DFT results

Mo$_{3}$MnAl$_{2}$C$_{2}$ (space group P3m1) was studied in r2SCAN, where its enthalpy of formation equals -0.2 eV atom⁻¹.
B8 BaO (at the lattice parameters of RaO) was studied in MS0, where its calculated minimum direct band gap equals 2.987 eV. When unstrained BaO (NaCl type, Fm-3m) is measured, the smallest direct gap is 3.98 eV (single crystal, 2 K, direct gap at X point).
Within r2SCAN, La3FeGaS7 (space group P63) (spins alternating (0001) planes) is found to have a calculated E$_{gap}$ of 0.0 eV.
CaFe$_{2}$Si$_{2}$ (space group I4/mmm) (-1% axial strain in the [001] direction) was studied in PBEsol, where its average volume per atom equals 15 Å³ per atom.